First-principles data

compound & symmetry & case & functional & remark & result \\
\hline
CGe$_5$Si$_2$ & Cmm2, #35 & - & HSE06 & without LO-TO splitting & highest zone-center phonon 604 cm⁻¹ \\
PtRu3 & Pm-3m & - & PET-OMat-S (machine-learned potential) & - & volume 14 Å³ per atom \\
ordered Mg$_{0.25}$Zn$_{0.25}$Hg$_{0.5}$S & I$\bar{4}$2m, #121 & with the lattice vectors of MgCdHg$_2$S$_4$ & HISS & without LO-TO splitting & highest zone-center phonon 297 cm⁻¹ \\
ordered Cd$_{0.5}$Mg$_{0.5}$Te & P4/mmm, #123 & - & MS2 & - & volume 27 Å³ per atom \\
WMoCSi & Pmm2 & - & r2SCAN & - & volume 13 Å³ per atom \\
CuIrNb$_2$ & P4/mmm, #123 & - & HSE06 & doubtful & mean Fermi velocity 4.989 10⁵ m/s \\
F$_5$K$_4$Tl & I4, #79 & - & PET-MAD-S 1.6 (machine-learned potential) & without LO-TO splitting & highest zone-center phonon 234 cm⁻¹ \\
ordered Mg$_{0.4}$Zn$_{0.6}$S$_{0.4}$Te$_{0.6}$ & Imm2, #44 & - & r2SCAN & - & electron effective mass 0.18 electron masses \\